PBEsol run on Sn3HfS7Se (R3m), substitutional Sb on the Sn site, sublattice concentration 1/12 finished: calculated energy separation between the highest filled and lowest empty states = 0.000 eV
B3LYP run on monazite-type CaSeO4, neutral Li interstitial, 24-atom simulation cell finished: calculated energy separation between the highest filled and lowest empty states = 2.627 eV, M_tot per cell = 1 μB, max. atomic spin moment ms = 0.313 μB
PBEsol run on GaIn3Sb4 (Cm), substitutional S on the Sb site (site 6 of 8), sublattice concentration 1/24 finished: calculated energy separation between the highest filled and lowest empty states = 0.000 eV
HSE06 run on CoBaP2O7 (P-1), substitutional Sb on the P site (site 2 of 2), sublattice concentration 1/8 (remark: doubtful: two programs disagree under PBEsol) finished: calculated energy separation between the highest filled and lowest empty states = 4.343 eV